Simulation summary

N₈Sc₃Ti₄W (R3̄m, No. 166) by r2SCAN meta-GGA → bulk modulus 275 GPa
Bi₂InMn₃O₁₁ (Pn3̄, No. 201) by HSE06 hybrid DFT → energy of formation -1.38 eV/atom
CaPbTeO6 (P42nm) by r²SCAN+rVV10 → volume 13.2 Å³/atom
NiP₆W (C2/m, No. 12) by r2SCAN meta-GGA → volume 16.4 Å³/atom
AlMg₃NaTe₅ (P2₁3, No. 198) by r²SCAN+rVV10 → volume 31.6 Å³/atom
B₂MgO₆Sn (R3̄, No. 148), (101̄4)-oriented surface by r2SCAN meta-GGA → surface energy 1.06 J/m2
rock-salt CaS (Fm-3m) by HSE06 hybrid DFT → calculated band gap 3.41 eV; vs expt.: band gap = 4.43 eV (NaCl type, single crystal, 2 K, indirect, X conduction band to Γ valence band)
Sc37Si30S7 (Immm) by r2SCAN meta-GGA → bulk modulus 104 GPa